First-principles data

Compound, Space group, Case, Functional, Remark, Result
[Sn(C3H2O4)2]2- in aqueous media, -, "seesaw, singlet, ligand bound by 4 carboxyl O; ligand, in any protonation state: malonate", ωB97M-V/SMD//B3LYP-D4 with no outer waters, -, "HOMO energy level (E_HOMO) -9.013 eV; LUMO energy level (E_LUMO, potentially a diffuse state) 0.953 eV; continuum-model energy of solvation -705.3 kJ/mol; dipole moment (origin at the center of mass) 6.56 D"
N dangling bond (backed by two Si) with added H near the interface of SiO2 on Si3N4 (model 2), -, 5.1 Å from interface 1 on the amorphous Si3N4 side, DFT-HSE06, one site in one model; shallow levels aren't counted; a lower structure may be missing, charge state stable throughout the band gap of amorphous Si3N4 0.00 e
alpha-quartz SiO2, P3221, "Al on Si's site next to interstitial H, in its lowest form at each charge", DFT-HSE06, the supercell may bias an open shell's anisotropy; not checked against measurements, "thermodynamic transition level ε(+1/0) relative to the valence band maximum at a hydrostatic volumetric strain of -1.5% 0.196 eV; thermodynamic transition level ε(+1/0) relative to the valence band maximum at a hydrostatic volumetric strain of +1.5% 0.195 eV; Fermi level above EV at which the stable charge state changes between +1 and 0, with -2% biaxial strain in the (001) plane 0.184 eV; Fermi level above EV at which the stable charge state changes between +1 and 0, with +2% biaxial strain in the (001) plane 0.195 eV; ε(+1/0) − E_VBM for the lowest-energy orientation under [100] uniaxial stress at -1% strain 0.207 eV; ε(+1/0) − E_VBM for the lowest-energy orientation under [100] uniaxial stress at +1% strain 0.194 eV"
unpassivated (110) face of rutile-structured TiO2, -, "ordered monolayer of the thiol C11H22S (R-SH → RS* + H*, R = undec-10-enyl, H* on a surface anion)", r²SCAN+rVV10 on rev-vdW-DF2 geometries, "not checked against measurements; sensitive to the slab's thickness; a small difference, which magnifies errors; at one density or more, protons moved, so the layer isn't quite the equation's product", reaction energy per additional molecule as coverage goes from 2.61 to 3.49 nm⁻² (negative if favourable) -1.6 eV